With HSE06@PBE, we obtain for the (100) face of MgCd2Se3 (space group I-4m2, No. 119) (film thickness 8.6 Å) a computed smallest direct gap of 2.568 eV.